DFT results

Formula	Space group	Functional	Remark	Energy of mixing ΔE_mix (reference states: Ta₂NbVO₁₀ and Sb₂NbVO₁₀, both in space group Pm) [meV atom⁻¹]
monoclinic TaSbNbVO₁₀	Pm, monoclinic	GGA-PBEsol	doubtful: the cell and its end members may not have kept one structure	2.203